DFT results

Calculations on AuLa$_{2}$Mn$_{3}$Si$_{4}$ (P$\bar{4}$m2) ((001) biaxial strain, ε = +0.5%) with LDA (remark: doubtful) yield a DOS near E$_{F}$ (about ±0.2 eV) of 0.901 states/eV per atom.
Calculations on NbO$_{4}$Ti (I$\bar{4}$m2) (under uniaxial strain of +1.6% in the [110] direction, other dimensions fixed) with WC yield a DOS near E$_{F}$ (about ±0.2 eV) of 0.633 states/eV per atom, an electron spin polarization in an energy window around E$_{F}$ of 48.55 %, a maximum atom-resolved spin moment of 0.358 μ_B, a strain energy E$_{s}$ of 2.786 meV per atom and a uniaxial stress (tension positive) of 4.524 GPa.
Calculations on AgF (Pm$\bar{3}$m) ((001) biaxial strain, ε = -2%) with PBE (remark: doubtful) yield a DOS near E$_{F}$ (about ±0.2 eV) of 0.115 states/eV per atom.
Calculations on Mo$_{2}$N$_{4}$NbTi (Pmmm) (lattice parameters set to Hf$_{2}$TiNbN$_{4}$ values) with PBEsol yield a DOS near E$_{F}$ (about ±0.2 eV) of 0.666 states/eV per atom.
With PBE, we obtain for Al$_{2}$Ru (P$\bar{3}$m1) (lattice parameters set to Al$_{2}$Cu values) a DOS near E$_{F}$ (about ±0.2 eV) of 0.607 states/eV per atom.
With LDA, we obtain for C$_{2}$MoSi (P6$_{3}$mc) ((0001) biaxial strain, ε = -1%) a DOS near E$_{F}$ (about ±0.2 eV) of 0.378 states/eV per atom.
Calculations on Fe$_{4}$MnNi$_{2}$ (R$\bar{3}$m) with PBE yield a DOS near E$_{F}$ (about ±0.2 eV) of 1.573 states/eV per atom, an electron spin polarization in an energy window around E$_{F}$ of -18.73 % and a maximum atom-resolved spin moment of 2.537 μ_B.
With revPBE+D3(BJ), we obtain for CaSn (Cmcm) a DOS near E$_{F}$ (about ±0.2 eV) of 0.495 states/eV per atom.